DFT results

At the r²SCAN level, trigonal KPrMgCdS4 [P3m1, trigonal] shows a mass per unit volume of 3.51 g/cm^3 and an energy relative to the most stable decomposition products of 58 meV/atom.

According to r²SCAN, tetragonal Ba2BiCdO6 [I4/m, tetragonal] has a mass per unit volume of 7.44 g/cm^3, an energy relative to the most stable decomposition products of 63 meV/atom, a cohesive energy per atom of 4.28 eV/atom and an electronic density of states at the Fermi level N(E_F) of 0.42 per eV per atom.

According to r2SCAN+rVV10, tetragonal SmCuAsO [P4/nmm, tetragonal] has a mass per unit volume of 7.63 g/cm^3, an energy relative to the most stable decomposition products of -12 meV/atom and an electronic density of states at the Fermi level N(E_F) of 0.36 per eV per atom.

At the r²SCAN level, Sr5Ca4MgTe10 [P2/m] shows a mass per unit volume of 4.47 g/cm^3, an energy relative to the most stable decomposition products of 23 meV/atom and a cohesive energy per atom of 3.96 eV/atom.

Measurements on SnS (Pnma) find a cohesive energy of 682 kJ/mol (heats of formation). Measurements on SnS (herzenbergite, GeS type, Pnma) find a density of 5.197 g/cm³ (298 K, X-ray diffraction). According to r2SCAN+rVV10, cubic tin monosulfide (SnS) [P213, cubic] has a mass per unit volume of 4.72 g/cm^3, an energy relative to the most stable decomposition products of 52 meV/atom and a cohesive energy per atom of 3.74 eV/atom.

According to r2SCAN+rVV10, tetragonal Th2Bi3Te [P4mm, tetragonal] has a mass per unit volume of 10.70 g/cm^3, an energy relative to the most stable decomposition products of -27 meV/atom, a cohesive energy per atom of 4.68 eV/atom and an electronic density of states at the Fermi level N(E_F) of 0.31 per eV per atom.

At the r²SCAN level, tetragonal K2HgGeTe4 [I-42m, tetragonal] shows a mass per unit volume of 5.26 g/cm^3, an energy relative to the most stable decomposition products of -10 meV/atom and a cohesive energy per atom of 2.53 eV/atom.

According to r²SCAN, tetragonal Cu2Be9SnTe12 [P-42m, tetragonal] has a mass per unit volume of 5.33 g/cm^3, an energy relative to the most stable decomposition products of 23 meV/atom, a cohesive energy per atom of 3.39 eV/atom and an electronic density of states at the Fermi level N(E_F) of 0.01 per eV per atom.

At the r2SCAN+rVV10 level, tetragonal Y3Sb2Te3 [I4/mmm, tetragonal] (NM calculation) shows a mass per unit volume of 6.20 g/cm^3, a cohesive energy per atom of 4.67 eV/atom and an electronic density of states at the Fermi level N(E_F) of 0.15 per eV per atom.

At the r2SCAN+rVV10 level, monoclinic Cd2Sb2O4IBr [Pm, monoclinic] shows a mass per unit volume of 6.20 g/cm^3, an energy relative to the most stable decomposition products of 13 meV/atom and a cohesive energy per atom of 3.53 eV/atom.

At the vdW-DF3-opt2 level, orthorhombic CsCaInS3 [Cmcm, orthorhombic] shows a mass per unit volume of 3.65 g/cm^3 and an energy relative to the most stable decomposition products of 64 meV/atom.

At the r²SCAN level, rhombohedral Sc2SbTe [R-3m, rhombohedral] shows a mass per unit volume of 5.51 g/cm^3, an energy relative to the most stable decomposition products of 34 meV/atom, a cohesive energy per atom of 4.44 eV/atom and an electronic density of states at the Fermi level N(E_F) of 0.53 per eV per atom.

According to r²SCAN, orthorhombic Ag2MgSiS4 [Pmn21, orthorhombic] has a mass per unit volume of 3.80 g/cm^3, an energy relative to the most stable decomposition products of 11 meV/atom and a cohesive energy per atom of 3.77 eV/atom.

At the r²SCAN level, TlScS2 [P63/mmc] shows a mass per unit volume of 5.61 g/cm^3, an energy relative to the most stable decomposition products of -20 meV/atom and a cohesive energy per atom of 4.60 eV/atom.

When BeH2 (amorphous) is measured, the density is 0.65 g/cm³ (298 K). At the r²SCAN level, tetragonal beryllium hydride (BeH2) [P-4m2, tetragonal] shows a mass per unit volume of 0.75 g/cm^3 and a cohesive energy per atom of 2.82 eV/atom.

At the r²SCAN level, monoclinic CoMn5S4 [Pm, monoclinic] shows a mass per unit volume of 4.57 g/cm^3, an energy relative to the most stable decomposition products of 211 meV/atom and a cohesive energy per atom of 3.99 eV/atom.